## La-Co-Al compound LaCoAl6 (space group P4/mmm)
LDA results
density of states within about 0.2 eV of the Fermi level: 0.406 states/eV per atom

## Mo4RuAlN2 (space group P-6m2), on the lattice of Ti4RuAlN2
LDA results
density of states within about 0.2 eV of the Fermi level: 0.854 states/eV per atom

## Mo-Pt-Cu compound Mo4Pt3Cu (space group Cmm2)
r2SCAN results
density of states within about 0.2 eV of the Fermi level: 0.621 states/eV per atom

## Mo-Rh compound MoRh (space group P4/mmm)
HSE06 results
density of states within about 0.2 eV of the Fermi level: 0.395 states/eV per atom
mean Fermi velocity: 9.134 10⁵ m/s

## Ti-Ag-Al compound Ti4AgAl5 (space group P4/mmm)
r2SCAN+rVV10 results
density of states within about 0.2 eV of the Fermi level: 0.648 states/eV per atom

## Ca-Ga compound CaGa3 (space group Pm-3m)
PBEsol+D3(BJ) results
density of states within about 0.2 eV of the Fermi level: 0.339 states/eV per atom
mean Fermi velocity: 9.988 10⁵ m/s

## SnAs (space group P63/mmc)
LAK results
density of states within about 0.2 eV of the Fermi level: 0.201 states/eV per atom
mean Fermi velocity: 7.153 10⁵ m/s

## V-Pt compound VPt (space group Cmmm)
WC results
density of states within about 0.2 eV of the Fermi level: 0.980 states/eV per atom
mean Fermi velocity: 2.747 10⁵ m/s

## zirconium ruthenium selenide (ZrRuSe) (space group F-43m)
SCAN results
density of states within about 0.2 eV of the Fermi level: 0.105 states/eV per atom

## ZrPt2Ag (space group P4/mmm)
mBEEF results
density of states within about 0.2 eV of the Fermi level: 0.261 states/eV per atom
mean Fermi velocity: 7.163 10⁵ m/s

## La-Pt-Zn compound LaPt2Zn3 (space group P6/mmm)
r2SCAN results
density of states within about 0.2 eV of the Fermi level: 0.418 states/eV per atom
Drude plasma energy (mean over directions): 5.937 eV
Drude plasma energy (in the basal plane): 4.231 eV
Drude plasma energy (along c): 8.362 eV
resistivity times mean free path, ρλ (mean over directions): 11.53 10⁻¹⁶ Ω m²
resistivity times mean free path, ρλ (in the basal plane): 19.70 10⁻¹⁶ Ω m²

## Hf-Cu-Zn compound HfCuZn2 (space group F-43m)
rSCAN results
density of states within about 0.2 eV of the Fermi level: 0.306 states/eV per atom
mean Fermi velocity: 7.647 10⁵ m/s